Simulation summary

compound, space group, case, method, remark, result
FeAl (iron monoaluminide), "Pm-3m, no. 221", "(211) face, Al termination (counter-surface Fe), 16.2 Å slab relaxed in a 1×1 cell, plane-splitting cleavage, Al site 1.00 Å under the top atom", DFT (r2SCAN), "a lower, probably false magnetic state was set aside", out-of-plane displacement Δz from the bulk site (positive outward) 0.10 Å; lateral displacement relative to the bulk-terminated position 0.23 Å; Bader effective charge Q 1.40 e; closest Al-Fe contact 2.456 Å
substitutional N on an O site with added F near the amorphous HfO2/amorphous In2O3 interface, -, at a depth of 5.5 Å in amorphous In2O3 from interface 1, DFT (r2SCAN), one site in one model; includes a wider rearrangement of the stack; a lower state of another sort isn't counted; an unsure charge correction; its depth differs with its charge; not checked against measurements, "binding energy of F relative to interstitial F at 5.8 Å into the amorphous In2O3, positive for bound, E_F at the a-In2O3 CBM 0.17 eV"
Zn2SnO4 (P4122) with 12.5% Ta substitution for Zn (3.1×10²¹ cm⁻³), -, "ordered neutral dopants, site CN = 6 (O neighbors), undoped-host lattice (r2SCAN), site sym. 1, w/o SOC", DFT (r2SCAN), not checked against measurements; its carriers are neither clearly free nor bound, "calculated mean position of the lowest impurity band in the majority spin channel within the gap above E_VBM 0.19 eV; calculated low-energy edge of the first majority-channel impurity band in the forbidden gap, referenced to the valence band edge 0.07 eV; calculated top of the lowest impurity band in the majority-spin channel in the band gap, measured from the valence band maximum 0.31 eV; occupation of the lowest in-gap majority-spin impurity band 100 %; percentage of the lowest majority-spin impurity band in the gap residing on Ta 1 %; projection onto Ta's neighbours of the lowest-lying spin-majority in-gap impurity band 9 %"
a-ZrO2, -, "reaction Zr-O + CH3OH → Zr-OCH3 + H-O of one molecule with one Zr-O bond, on average for 3 bonds taken as representative", rev-vdW-DF2 on r²SCAN+rVV10 geometries, the same calculation in r2SCAN+rVV10 missed its lab check on reaction energies; a learned potential made the glass; the search is unsure in glasses with a metal; many such bonds gave no path; at some sites the attacked bond doesn't fully break, "reaction energy ΔE referenced to the isolated molecule and the bare glass, negative if favorable 2.39 eV"
2H-MoTe2, P63/mmc, Au on Mo's site, DD-RSH-CAM, this charge state isn't settled, "nearest-neighbour distance d_NN of Au (neighbour: Te), charge +1 2.66 Å; gold displacement from the lattice site in the +1 charge state 0.66 Å; nearest-neighbour distance d_NN of Au (neighbour: Te), charge 0 2.66 Å; gold displacement from the lattice site in the 0 charge state 0.68 Å; nearest-neighbour distance d_NN of Au (neighbour: Te), charge -1 2.65 Å; gold displacement from the lattice site in the -1 charge state 0.73 Å"
bare Pt(111), -, "C atom (in C11H10Co2O5; bonded to O and Co; C-O 1.14 Å, C-Co 1.72 Å) of the adsorbed product of the step CCTBA → CO* + C11H10Co2O5* (CCTBA dissociates at its Co-C bond), coverage 0.94 per nm²", r²SCAN+rVV10, the program warned about the relaxation's electronic state; the product may have lower forms, z − z(top heavy atom of the adsorbate-free surface) 3.7 Å
otherwise clean GaAs(111)A-2×2, -, "reaction PH3(g) + Cl* → PH2* + HCl(g) (exchange with a surface group; the molecule's H atom bonds to the surface group's Cl atom, and the rest of the molecule stays on the surface) at a surface Ga atom, co-adsorbed H on an adjacent As, slab supercell with 1.66 nm² surface area per side", HSE06-D3(BJ)//r²SCAN+rVV10, not checked against measurements, "binding energy before reaction (negative if bound) -0.82 eV; energy of the separated products relative to the separated reactants 1.13 eV; reaction energy ΔE, separated reactants → adsorbed products (before desorption) 0.68 eV; energy of desorption of the gaseous product 0.46 eV"
bare Si0.5Ge0.5(100) in the p(2×2) buckled-dimer reconstruction, -, "C atom (bonded to 3 H and C; one of 2 alike) of intact adsorbed Ru(EtCp)2, areal coverage of 0.82 per square nanometer", r²SCAN+rVV10, "one random arrangement of the alloy; partly dissociated, with a bond stretched by over 18%", bonded C–H distance 1.09 Å; C–C bond length 1.53 Å; z − z(top heavy atom of the adsorbate-free surface) 3.4 Å
amorphous In-Ga-O with In:Ga = 3:1, -, "Ga atom (bonded to 5 O at 1.85 to 2.04 Å), sample 5, generated by quenching, no defect introduced", DFT (r2SCAN), such values missed their lab check; a learned potential made the glass, gallium-71 quadrupolar coupling C_Q -14.8 MHz; quadrupole asymmetry parameter η 0.19
SiH3SiH2 adsorbed on I-precovered Mo(321) with 5.4 I atoms per nm², -, 1.11 nm² surface supercell, optB88-vdW//rev-vdW-DF2, the same calculation in rev-vdW-DF2 missed its lab check on clean surfaces; an adsorbate has partly split; an adsorbed state may be short-lived, "formation energy w.r.t. SiH4(g) + H2(g) -1.26 eV; change in adsorbate binding energy from the clean surface (positive = weakened, negative = strengthened) 1.77 eV"
the reaction SiH3CH3* → SiH2CH3* + H* on Co/Si-terminated CoSi(100) precovered with 4.3 PF3 per nm², -, 1.17 nm² cell, harmonic transition-state theory on r²SCAN+rVV10//rev-vdW-DF2, the same calculation in rev-vdW-DF2 missed its lab check on clean surfaces' barriers; the slab's lower magnetic state isn't used, "log10(k_f/s⁻¹) at 200 °C 11.4; log10(k_f/s⁻¹) at 300 °C 11.7; log10(k_f/s⁻¹) at 400 °C 11.8; base-10 logarithm of the per-site reverse rate constant in s⁻¹ at 300 °C and unit coverages 11.8; base-10 logarithm of the reaction probability per incident gas molecule at 300 °C, if not blocked by the layer 0.0"
amorphous Ga-Zn-O with Ga:Zn = 2:1, -, "Zn atom (neighbours O at 1.92, 1.96, 2.05 and 2.08 Å; nearest metal Ga at 2.82 Å; 5.16 Å from the defect) at an O vacancy (charge +1; the missing O was bonded to 2 Ga and 1 Zn; nearest metals Ga at 1.9 Å, Zn at 2.2 Å, Ga at 2.7 Å, Ga at 3.1 Å and Ga at 3.3 Å)", DFT (r2SCAN), not checked against measurements; a learned potential made the glass; the isotropic part lacks core polarization; this form is never the stable one in HSE06, ⁶⁷Zn isotropic hyperfine parameter A_iso 16.6 MHz; smallest-magnitude ⁶⁷Zn A-tensor principal component 15.7 MHz; ⁶⁷Zn hyperfine principal value (intermediate in magnitude) 16.1 MHz; largest-magnitude principal value of the ⁶⁷Zn hyperfine tensor 18.0 MHz
4H-silicon carbide, -, "fluorine–silicon defect pair (F(C)–Si(C)), most favourable atomic arrangement for each defect charge", hybrid DFT (HSE06), not checked against measurements, trap level E_t − E_v (3+/+) 0.49 eV; pressure coefficient of the (+3/+1) transition level relative to the valence band maximum -7 meV/GPa; pressure coefficient of E_C − ε(+3/+1) 9 meV/GPa
bare Ta(110), -, "ordered monolayer of the phosphonic acid C12H24F3O3P (R-PO(OH)2 → RPO3H* + ½ H2, R = 12,12,12-trifluorododecyl), 4.35 molecules per nm², 1 per cell", rev-vdW-DF2, not checked against measurements, reaction energy per molecule relative to the uncoated surface and gas-phase molecules (negative = favorable) -4.00 eV; grafting energy per unit area from the vapour onto the ungrafted surface (negative = favourable) -17.4 eV/nm²; work function of the surface without the monolayer 4.98 eV
metathesis reaction WHF5 + BH3 → WH2F4 + BH2F in the gas phase, -, -, ωB97X-D3(BJ) (ωB97X-V for some structures), -, entropy of the singlet transition state for step 2 of 2 relative to the separated reactants at 298 K and 1 bar -156.3 J/(mol K); vibrational zero-point term in H(TS) − H(separated reactants) for elementary step 2 of 2 along the singlet route 13.5 kJ/mol
HfC (hafnium carbide), "Fm-3m, no. 225", "platinum at the carbon position (Pt(C)), Δμ_i ≤ 0 and vacancy E_f ≥ 0 as the only bounds on the rich limits, no limits from other compounds", RPBE on r²SCAN geometries, not checked against measurements, "defect formation energy of dissolved Pt, Hf-rich chemical potentials, bulk Pt reference 2.64 eV; defect formation energy of dissolved Pt, C-rich chemical potentials, bulk Pt reference 3.76 eV"